Simulation summary

[GGA-PBEsol] Ta2MnPd9 (space group No. 123): lowest optical phonon at the zone centre (negative if imaginary) = 72.92 cm⁻¹
[PET-OMat-S (machine-learned potential)] CrMn2Cu (space group Fm-3m): lowest optical phonon at the zone centre (negative if imaginary) = 178.2 cm⁻¹
[GAM] Ga2InAs2Sb (space group No. 156): lowest optical phonon at the zone centre (negative if imaginary) = 28.20 cm⁻¹
[GGA-PBEsol] ferroelectric LiTaO3 (space group R3c): lowest optical phonon at the zone centre (negative if imaginary) = 140.7 cm⁻¹, mean electronic relative permittivity = 5.187, long-wavelength refractive index (mean over directions) = 2.278, birefringence (extraordinary less ordinary index) = 0.032 [observed: electronic permittivity 4.73 (single crystal, at 500 nm, in the basal plane, square of index near 500 nm, not long-wavelength limit), refractive index 2.18 (at 633 nm, zero field), size of the birefringence 0.006 (single crystal, at 589 nm)]
[MACE-MPA-0 (machine-learned potential)] Cu2HgSiSeTe3 (space group No. 8): lowest optical phonon at the zone centre (negative if imaginary) = 34.44 cm⁻¹
[PET-OMat-S (machine-learned potential)] W2Ru7Co (space group No. 156): lowest optical phonon at the zone centre (negative if imaginary) = 42.61 cm⁻¹
[GGA-PBEsol] Cu3TeO3F3 (space group No. 146): lowest optical phonon at the zone centre (negative if imaginary) = 52.73 cm⁻¹
[PET-OMat-S (machine-learned potential)] In4B3P6Sb (space group R3m): lowest optical phonon at the zone centre (negative if imaginary) = 32.52 cm⁻¹
[HSE06] SrRh2S6 (space group No. 162): lowest optical phonon at the zone centre (negative if imaginary) = -58.72 cm⁻¹
[MACE-MPA-0 (machine-learned potential)] Li2AgAsI6 (space group No. 148): lowest optical phonon at the zone centre (negative if imaginary) = 25.28 cm⁻¹
[PET-MAD-S 1.6 (machine-learned potential)] ZnHg2SSe2 (space group No. 36): lowest optical phonon at the zone centre (negative if imaginary) = 23.61 cm⁻¹
[GGA-PBEsol] C4H12Cl2CoN20 (space group No. 104), at 16 gigapascals: lowest optical phonon at the zone centre (negative if imaginary) = 70.46 cm⁻¹
[GGA-PBEsol] AuAs3O6 (space group No. 10): lowest optical phonon at the zone centre (negative if imaginary) = -171.9 cm⁻¹
[r²SCAN] Pd2NiSn (space group No. 123): lowest optical phonon at the zone centre (negative if imaginary) = 107.7 cm⁻¹
[HSE06] LaRuPbSi (space group No. 11): lowest optical phonon at the zone centre (negative if imaginary) = 46.04 cm⁻¹
[PET-MAD-S 1.6+D3(BJ) (machine-learned potential)] AgIn2AsS2 (space group I-4m2): lowest optical phonon at the zone centre (negative if imaginary) = 31.89 cm⁻¹
[r²SCAN] FeNiAl2 (space group No. 123): lowest optical phonon at the zone centre (negative if imaginary) = 203.4 cm⁻¹
[PET-OMAD-S (machine-learned potential)] Au4In (space group No. 87): lowest optical phonon at the zone centre (negative if imaginary) = 52.90 cm⁻¹
[HSE06] ZnY2GeN4 (space group No. 121): lowest optical phonon at the zone centre (negative if imaginary) = 142.3 cm⁻¹
[rVV10] C22H25Br2NO2S2Pb (space group No. 2): lowest optical phonon at the zone centre (negative if imaginary) = 19.60 cm⁻¹
[LDA] TePCl (space group No. 156): lowest optical phonon at the zone centre (negative if imaginary) = 112.9 cm⁻¹
[rVV10] C7H6N4S (space group No. 2), at 0.5 gigapascals: lowest optical phonon at the zone centre (negative if imaginary) = 55.69 cm⁻¹
[SevenNet-l3i5 (machine-learned potential)] V5MoC4 (space group No. 83): lowest optical phonon at the zone centre (negative if imaginary) = 56.63 cm⁻¹
[MACE-MPA-0 (machine-learned potential)] PdFe15 (space group No. 221): lowest optical phonon at the zone centre (negative if imaginary) = 142.1 cm⁻¹
[SevenNet-0 (machine-learned potential)] La4MnPdN4 (space group No. 65): lowest optical phonon at the zone centre (negative if imaginary) = 19.15 cm⁻¹
[MACE-MPA-0 (machine-learned potential)] NbTaCo3Ir (space group No. 160): lowest optical phonon at the zone centre (negative if imaginary) = 47.12 cm⁻¹
[GFN1-xTB (tight binding)] InAl4P4As (space group I-4): lowest optical phonon at the zone centre (negative if imaginary) = 86.49 cm⁻¹
[HSE06] Ti6CoPd (space group No. 200): lowest optical phonon at the zone centre (negative if imaginary) = 12.66 cm⁻¹
[MACE-MPA-0 (machine-learned potential)] lead scandium niobate (space group No. 12): lowest optical phonon at the zone centre (negative if imaginary) = -54.99 cm⁻¹
[GGA-PBEsol] Sr2PdH4 (space group I4/mmm): lowest optical phonon at the zone centre (negative if imaginary) = 93.83 cm⁻¹
[PET-OMat-S (machine-learned potential)] Zr2V3Cr (space group No. 166): lowest optical phonon at the zone centre (negative if imaginary) = 154.2 cm⁻¹
[GGA-PBEsol] Y3Cu2Au (space group No. 123): lowest optical phonon at the zone centre (negative if imaginary) = 59.36 cm⁻¹